With LDA, we obtain for ordered Ta$_{0.5}$Nb$_{0.5}$Co$_2$ in R$\bar{3}$m (AFM, alternating (11$\bar{2}$0) planes) a net spin moment of 0.00 μ_B/atom.
With LDA, we obtain for γ-Co$_2$SiO$_4$ ((001)-plane biaxial strain: +3%, cell clamped out of plane) a net spin moment of 0.86 μ_B/atom.
With PBEsol, we obtain for FePdAgIn in F$\bar{4}$3m a net spin moment of 0.78 μ_B/atom.
With LAK, we obtain for brannerite-type CuV$_2$O$_6$ in C2/m (remark: not the ground state) a net spin moment of 0.11 μ_B/atom.
Calculations on Fe2Co3Pt3 in P-4m2 with LAK yield a net spin moment of 1.63 μ_B/atom.
Calculations on Tl$_2$InCrF$_6$ in Fm$\bar{3}$m with PBE+U yield a net spin moment of 0.00 μ_B/atom.
With PBE+rVV10L, we obtain for VZr in Pm$\bar{3}$m (+2.4% uniaxial deformation along [001], cell otherwise fixed) a net spin moment of 0.00 μ_B/atom.
With PBEsol, we obtain for Mn$_2$SiO$_4$ in Fd$\bar{3}$m (remark: not the ground state) a net spin moment of 1.40 μ_B/atom.
Calculations on Fe$_3$PtB$_4$ in Imm2 with PBE yield a net spin moment of 0.46 μ_B/atom.
With PBE+U, we obtain for Eu$_2$Ir$_3$Pb$_5$ in Cmc2$_1$ a net spin moment of 1.42 μ_B/atom.
Calculations on MnZn4 in Im-3m with PW91 (remark: not the ground state) yield a net spin moment of 0.00 μ_B/atom.
Calculations on TaVC$_2$ in P3m1 with r2SCAN yield a net spin moment of 0.11 μ_B/atom.